With RPBE, we obtain for O at the Σ5 (001) twist grain boundary in fcc Rh (1.38 solute atoms per nm²) (remark: the same calculation in r2SCAN missed its lab check) a segregation energy at the most stable site, relative to the most stable site in bulk Rh (negative = bound) of -1.27 eV.